Computed values

Q: What does r²SCAN give for a neutral vacant Rh site in tetragonal LaRh2CoB [P4/mmm] (30 atoms per supercell, pure elements as reference) (remark: doubtful: it includes the strain energy of another functional's geometry)?
A: The defect formation energy is 0.95 eV.

Q: What does r²SCAN give for ZrCoSi [Pnma]?
A: The formation energy is -0.82 eV per atom.